Simulation summary

- Mo2C (#166): HSE06 enthalpy of formation -0.08 eV per atom [expt.: Mo2C (phase not stated): formation enthalpy -10.9 kcal/mol (298 K)]